Calculated properties

| Compound | Symmetry | Method | Remark | E_form [eV per atom] | observed |
|---|---|---|---|---|---|
| trigonal NV6 | P-31m | RPA@PBEsol | doubtful: it includes the strain energy of another functional's geometry | -0.3 | - |
| CrPt12Zn3 | P4/mmm | r²SCAN+rVV10 | - | -0.4 | - |
| monoclinic InSe | C2/m | optB86b-vdW | doubtful: it includes the strain energy of another functional's geometry | -0.5 | InSe (phase not stated): formation enthalpy = -118 kJ/mol, or -0.6115 eV/atom (powder, 298.15 K, uncertainty 13 kJ/mol, auxiliary data not documented, oxygen combustion calorimetry) |
| orthorhombic Co3IrNi | Imm2 | r²SCAN | doubtful: it includes the strain energy of another functional's geometry | 0.1 | - |
| trigonal Au4Ca3Sr | P3m1 | r²SCAN | - | -0.6 | - |
| HfVS2Se2 | P-3m1 | rMS-RPBEl | doubtful: it includes the strain energy of another functional's geometry | -1.0 | - |
| MgHgS2 | P3m1 | PBEsol+D3(BJ) | - | -0.9 | - |
| SnGe5Si2 | Pmm2 | PBEsol | - | 0.0 | - |
| rhombohedral Ag4Co3IrTe8 | R-3m | r²SCAN | - | -0.1 | - |
| monoclinic Al8IrPt4Rh | P2/m | LDA | doubtful: it includes the strain energy of another functional's geometry | -1.1 | - |
| orthorhombic BeSiN2 | Pna21 | PBEsol | - | -1.4 | - |
| trigonal Br6Cs2Ta | P-3m1 | LDA | - | -1.8 | - |
| hexagonal HfTe2 | P63mc | r²SCAN+D3(BJ) | - | -1.0 | - |
| Ni2Ru3 | Immm | LDA | doubtful: it includes the strain energy of another functional's geometry | 0.2 | - |
| rhombohedral AgGdO2 | R-3m | HSE06 | - | -2.3 | - |
| orthorhombic InS3Y | Cmc21 | optB88-vdW | doubtful: it includes the strain energy of another functional's geometry | -1.6 | - |
| Ti3Se4 | P63/m | PET-OMat-S (machine-learned potential) | - | -1.2 | - |
| tetragonal B3Mn5 | I4/mcm | MACE-MPA-0 (machine-learned potential) | - | -0.5 | - |
| Mg2SbN3 | C2/c | r²SCAN | doubtful | -0.5 | - |
| trigonal Pt5S3Se6Te | P3m1 | rev-vdW-DF2 | - | -0.4 | - |
| Sr2LaWO6 | C2/m | MS-B86bl | doubtful: it includes the strain energy of another functional's geometry | -2.6 | - |
| tetragonal AlCoSc2 | P4/mmm | LDA | - | -0.5 | - |
| monoclinic Ge4S3Se3Sn2 | Cm | PBEsol | - | -0.3 | - |
| monoclinic Ga3In5Sb8 | C2/m | r²SCAN+rVV10 | doubtful: it includes the strain energy of another functional's geometry | 0.0 | - |
| monoclinic AgCo4Ir3 | Cm | r²SCAN | - | 0.2 | - |
| monoclinic AuInSn | C2/m | LDA | doubtful: it includes the strain energy of another functional's geometry | -0.2 | - |
| tetragonal LaMnPb2Ti | I-4m2 | r²SCAN | not the ground state; doubtful | -0.3 | - |
| tetragonal Au3ErLi2 | P4/mmm | MS-B86bl | not the ground state; doubtful: the cell isn't fully relaxed | -0.7 | - |
| trigonal Al2Hf2Ni3Pt | P3m1 | HSE06 | doubtful: it includes the strain energy of another functional's geometry | -0.8 | - |
| orthorhombic Cu3MoS4 | Imm2 | SevenNet-0 (machine-learned potential) | - | -0.3 | - |
| orthorhombic CuOSc3 | Cmcm | r²SCAN | - | -1.4 | - |
| Cr2MoMnO8 | Cm | PBEsol | - | -1.8 | - |